We ran PBEsol on r2SCAN geometries on the recoil ejection of HfCl from the surface of aminated monoclinic HfO2(001), with 3.8 bridging NH2 and 3.8 bridging OH per nm², then modified (NH2 replaced by Cl: 0.9 per nm²) (kick along the outward normal to the group HfCl as a whole, which has 5 Hf-O bonds to the surface and whose Hf lies 2.54 Å below the highest atom, 1.06 nm² cell at 0 K) (remark: not checked against measurements) and found that its single-point removal energy of neutral HfCl with no geometry optimization is 20.25 eV.